DFT results

At the harmonic transition-state theory on r²SCAN+rVV10//rev-vdW-DF2 level, CH3CH(CH3)OH* dissociation to CH3C(CH3)OH* and H* on the Rh(111) surface with 1.9 preadsorbed EtCp ligands per nm² (1.57 nm² of surface per periodic cell) (remark: the same calculation in rev-vdW-DF2 missed its lab check on clean surfaces' barriers; any barrier to entering the layer is left out; the slab's lower magnetic state isn't used; may be too fast, as any rise to the separated fragments isn't counted) shows a log10(sr) at 300 °C, with sr the reactive sticking coefficient without blocking by the layer of -2.8. At the r²SCAN level, cleavage along a (100) plane doped with Al at Mo sites in Mo [Im-3m, #229] (1 Al per 4 primitive in-plane unit cells (planar density 2.52 × 10¹⁴ cm⁻²), electrically neutral cell, fracture plane between layers initially 1.58 Å apart) (remark: not checked against measurements; r2SCAN probably overstates the clean faces' magnetism) shows a change in rigid work of separation per Al atom relative to the pure crystal of -1.52 eV, an ideal cleavage strength (rigid separation) of 40.7 GPa and a change in peak cohesive stress (σ_max − σ_max,pure)/σ_max,pure of -5.0 %. At the r²SCAN level, silicon dangling bond with two Si neighbors and one O neighbor, near the interface between Si(001) and Al2O3 (0.6 Å into the Si from interface 2, the lower (001) face of Si against Al2O3, total charge 0, reaction: Si• + NH3 → Si-NH2 + H) (remark: one path at one site in one model; the bonds that change differ from those named; the released atom ends up bonded, not free; only H's modes are counted; not checked against measurements) shows a zero-point energy of the transition state minus that of the reactant state, with hydrogen of -0.227 eV, a ΔZPE of the forward barrier for D of -0.161 eV, a ΔZPE of the reverse barrier with hydrogen of -0.059 eV, a zero-point vibrational energy correction to the reverse activation barrier, deuterium isotope of -0.042 eV, a zero-point energy contribution to ΔE of reaction, with hydrogen of -0.168 eV and a ZPE(final state) − ZPE(initial state), D isotope of -0.119 eV. According to HSE06, a gallium–gallium defect pair (Ga_Ti–Ga_Ti) in rutile TiO2 (spin-1/2 center with charge -1 and roughly C2 symmetry) (remark: this charge is never the stable one) has a spin population summed over all Ga atoms of -0.01 electrons, a spin population summed over all O atoms of 1.04 electrons and a spin population summed over all Ti atoms of -0.03 electrons. According to r²SCAN, a Ga atom (bonded to 4 O; 2.26 Å from the defect) at interstitial H (charge -1; as a hydroxyl; nearest metals Ga at 2.3 Å, Ga at 2.5 Å, Ga at 2.6 Å, Zn at 2.7 Å and Ga at 2.9 Å) in Ga-Zn-O in the amorphous phase (Ga:Zn at. ratio 5:1) (remark: not checked against measurements; a learned potential made the glass; metals trap two of the electrons; without the cell's charged background, about 0.2 eV higher per unit of positive charge; with the core hole its sign may differ) has a Ga 1s binding energy shift without final-state effects, relative to the Ga average in the defect-free film of 0.36 eV and a Ga 1s BE shift (initial state only, same atom, defective minus pristine) of -0.30 eV. At the r²SCAN level, an In atom (bonded to 6 O; to 5 O without the defect; 3.37 Å from the defect) at an O vacancy (charge +2; the missing O was bonded to 3 Ga; nearest metals Ga at 2.1 Å, Ga at 2.4 Å, Ga at 2.5 Å, In at 3.2 Å and Ga at 3.3 Å) in In-Ga-O in the amorphous phase (In:Ga at. ratio 1:2) (remark: such values missed their lab check, which had only other elements; a learned potential made the glass) shows a ¹¹⁵In quadrupole coupling C_Q (eQV_zz/h) of -114 MHz and an EFG tensor asymmetry of 0.88. At the r²SCAN+rVV10//rev-vdW-DF2 level, AlCl3 adsorbed on Al-terminated RuAl(100) precovered with 14.9 Al per nm² (1.07 nm² cell) (remark: the same calculation in rev-vdW-DF2 missed its lab check on clean surfaces; the layer is metastable) shows a ΔE_ads (negative for stable adsorption) of -1.73 eV and a ΔE_ads relative to the clean surface (positive = weaker adsorption) of 0.93 eV. At the HSE06 level, an yttrium–yttrium defect pair (Y_Al–Y_Al) in α-Al2O3 (charge +1, spin 1/2, about C1 symmetry, nucleus: Al with 6 O at 1.82 to 2.01 Å, 2.01 Å from the atom with the most spin) (remark: the isotropic part lacks core polarization) shows an a_iso(²⁷Al) of -12.7 MHz and a ²⁷Al dipolar hyperfine coupling b (A∥ = a_iso + 2b) of 2.01 MHz. According to PBEsol, perovskite-type CaTiO3 incorporating 1 In on the Ti sublattice and 1 H in the interstices per 8 formula units (most favorable arrangement found, cell and ions relaxed, space group P1, referred to pseudo-cubic axes a ≤ b ≤ c) (remark: not checked against measurements; includes local shifts around the defects) has a site-averaged Ti polar displacement δa of 0.011 Å, a mean polar off-centring of titanium along the b axis of 0.001 Å and a c component of the average Ti polar displacement of 0.102 Å. At the harmonic transition-state theory on rev-vdW-DF2 level, the reaction Cu(hfac)(cod)* → Cu(cod)* + hfac* on Al/Cu-terminated θ-CuAl2(101) (cod: 1,5-cyclooctadiene, hfac: hexafluoroacetylacetonate) (remark: this method missed its lab check on barriers; it probably has a faster way to split) shows a lg(k_fwd/s⁻¹) at 200 °C of 9.5, a lg(k_fwd/s⁻¹) at 300 °C of 10.2, a lg(k_fwd/s⁻¹) at 400 °C of 10.7 and a base-10 logarithm of the reactive sticking coefficient at 300 °C of 0.0. At the r²SCAN level, Al on Si's site in ZrSiO4 [I41/amd] (net spin 1 μB at charge 0 and 0 μB at charge -1) (remark: the same atoms are lower as another defect; such energies were too low in their lab check) shows a photon energy of vertical emission on electron capture at charge 0, if radiative of 4.73 eV and an E_abs for hole photoemission to the valence band from q = 0 (vertical) of 0.51 eV. At the HSE06 level, a barium-for-indium substitution in Al7InN8 [Cm, #8] (alloy with ordered site occupancies) shows a nearest-neighbour Ba–N distance, charge state +3 of 2.42 Å, an off-center distance of the Ba dopant, charge state +3 of 0.79 Å, a nearest-neighbour Ba–N distance, charge state +1 of 2.34 Å, an off-center distance of the Ba dopant, charge state +1 of 0.21 Å, a nearest-neighbour Ba–N distance, charge state 0 of 2.33 Å and an off-center distance of the Ba dopant, charge state 0 of 0.23 Å.